Calculated properties

Compound, Symmetry, Case, Method, Minimum Ru–P interatomic distance in charge state -2 [Å], "Distance of the Ru atom from the lattice site, charge -2 [Å]"
InAl3P4, P-43m, "Ru(In), ordered phase of the alloy", r2SCAN meta-GGA, 2.35, 0.00
InAlP2, P-4m2, Ru(Al), HSE06 hybrid DFT, 2.35, 0.00